First-principles data

When triclinic MnC18N5H16O4 (P-1, No. 2) (under uniaxial strain of +1.5% in the [001] direction) is calculated with r2SCAN+rVV10, the distance from oxygen to the furthest atom in its first coordination sphere is 1.462 Å.